Computed values

Calculations on MgPt2Ga (Fm-3m) with MS1 yield a ΔHf of -0.75 eV/atom. With rev-vdW-DF2, we obtain for MnPt2Se6 (C2/m) (ferromagnetic (001) planes stacked antiferromagnetically) an average volume per atom of 22.2 Å³ per atom. With r2SCAN+D3(BJ), we obtain for YInI (P-3m1) a calculated density of 5.572 g/cc, an average nearest-neighbour interatomic distance of 3.004 Å, an a-axis lattice constant of 4.461 Å, a c lattice constant of 11.43 Å and a mean distance d_avg of the 3 nearest atoms from the In site of 2.765 Å. Calculations on Sc3Tl (Pm-3m) with MACE-MPA-0 (machine-learned potential) yield a G_VRH of 41.02 GPa, a polycrystalline Young's modulus (Hill) of 100.1 GPa, a C11 of 99.43 GPa, a C12 of 39.87 GPa, a C44 of 50.83 GPa and a νH of 0.221. Calculations on Zr4WMn5 (P4/mmm) with DFT (PBEsol) (remark: without LO-TO splitting) yield a maximum zone-center phonon frequency (no LO-TO splitting) of 288 cm-1. Calculations on CaZrSeO6 (P312) with AM05 yield a theoretical direct band gap of 2.241 eV. With SevenNet-l3i5 (machine-learned potential), we obtain for Ti2TaNbNi2Ga10 (I4/mmm) an average volume per atom of 15.6 Å³ per atom. Calculations on Mg3Zn3Se5Te (P3m1) with DFT (r2SCAN) yield a G_VRH of 21.38 GPa, a polycrystalline Young's modulus (Hill) of 56.63 GPa, a C11 of 84.41 GPa, a C12 of 41.78 GPa and a C13 of 33.67 GPa. Calculations on HfZr3Ti3Tl (P3m1) with DFT (PBEsol) yield a mean density of states in a window of roughly ±0.4 eV centred on EF of 1.171 states/eV per atom. With DFT (r2SCAN), we obtain for TiHfN2 (R-3m) (pressurized to 4 GPa) an a-axis lattice constant of 3.102 Å, a c lattice constant of 15.04 Å, a calculated density of 10.11 g/cc, an average nearest-neighbour interatomic distance of 2.177 Å, a shortest Hf–neighbor distance in the first coordination shell of 2.205 Å and a distance from Hf to its farthest first-shell neighbor of 2.205 Å. With PET-OMat-S (machine-learned potential), we obtain for Sc4Ag2ZnAl (R-3m) a lowest ω_opt(Γ) (< 0 if imaginary) of 64.62 cm-1. Calculations on Zr3PtNiAgAl3 (P-62c) with hybrid DFT (HSE06) yield a theoretical Eg of 0.00 eV. Calculations on SrFe2O6 (P-31m) with DFT-LDA (remark: not the ground state; doubtful: it includes the strain energy of another functional's geometry) yield a ΔHf of -2.05 eV/atom. With PBEsol+DMFT, we obtain for WVO4 (I41md) (uniaxial strain ε = +1.5% along [100]) a largest paramagnetic-state d-shell local moment at long times of 0.638 Bohr magnetons, a highest instantaneous on-site magnetic moment of the d electrons of 1.667 Bohr magnetons and a mass enhancement m*/m of 1.514. Calculations on GaInAl2N4 (C2/m) with mBJ yield a theoretical Eg of 3.42 eV. Calculations on Al5P4Sb (R3m) with PET-OMat-S (machine-learned potential) yield a G_VRH of 39.88 GPa, a polycrystalline Young's modulus (Hill) of 101.0 GPa, a C11 of 127.0 GPa, a C12 of 45.27 GPa, a C13 of 38.65 GPa and a C33 of 150.7 GPa. Calculations on ZrTaSn2Te8 (P2/m) with DFT-LDA yield a mean density of states in a window of roughly ±0.4 eV centred on EF of 0.496 states/eV per atom. With DFT (PBEsol), we obtain for CsK5Sb2 (P3m1) a C33 of 25.37 GPa, a C44 of 4.50 GPa, a νH of 0.292, a vL (polycrystal) of 2.740 km/s, an aggregate shear-wave velocity VS of 1.486 km/s and a Debye temperature derived from elastic moduli of 140.1 K. Calculations on WRhNi2 (P4/mmm) (fixed TaRhNi2 cell) with r2SCAN+rVV10 yield a magnetic moment of 0.22 μB per atom. Calculations on InCuTiCl6 (P312) (biaxially strained by +0.75% in the (0001) plane) with DFT (PBEsol) yield an average volume per atom of 25.2 Å³ per atom. With rev-vdW-DF2, we obtain for Ge5Te6 (R-3m) (+2% biaxial strain in the (0001) plane, other dimensions held) a mean density of states in a window of roughly ±0.4 eV centred on EF of 0.554 states/eV per atom, a strain energy per atom of 6.784 meV/atom and a half-trace of the in-plane stress tensor (compression negative) of 1.780 GPa. Calculations on Nb2Co3Al (P4/mmm) with DFT (PBEsol) yield a lowest ω_opt(Γ) (< 0 if imaginary) of 110.3 cm-1. Calculations on C8H18N2Te4 (C2/m) with mBEEF yield a hole effective mass mh* harmonically averaged over directions of 1.348 m0. With DFT (PBEsol), we obtain for Fe2CoPt3 (Cmmm) (pressurized to 5 GPa) a theoretical Eg of 0.00 eV. Calculations on Sb8Se5STe6 (Cm) (+1.5% uniaxial strain along [100]) with HSE06+D3(BJ) yield a theoretical Eg of 0.69 eV. Calculations on Ba2BiTaO6 (Amm2) with DFT (PBEsol) (remark: doubtful) yield a conduction-band effective mass of 7.43 m0. With TASK, we obtain for Ca3HfMn2O9 (P-3m1) (remark: doubtful) a conduction-band effective mass of 0.67 m0. Calculations on NaLiMoO4 (I-4) with PET-OMat-S (machine-learned potential) yield an average volume per atom of 16.6 Å³ per atom. With DFT (PBEsol), we obtain for TiNi2Ga (P4/mmm) (biaxially strained by -0.8% in the (001) plane) a mean density of states in a window of roughly ±0.2 eV centred on EF of 0.794 states/eV per atom, a Fermi velocity averaged over the Fermi surface of 2.839 10⁵ m/s, a strain energy per atom of 1.277 meV/atom and a half-trace of the in-plane stress tensor (compression negative) of -1.736 GPa. Calculations on RbNa2Cu3P2 (R-3m) with hybrid DFT (HSE06) yield a theoretical direct band gap of 1.490 eV and a hole effective mass mh* harmonically averaged over directions of 0.444 m0. With r2SCAN+SOC, we obtain for Sr2PtLi (R3m) a mean density of states in a window of roughly ±0.2 eV centred on EF of 0.649 states/eV per atom. Calculations on Fe5Al3 (Cmmm) (uniaxial strain ε = -0.75% along [001]) with BEEF-vdW yield a magnetic moment of 0.95 μB per atom.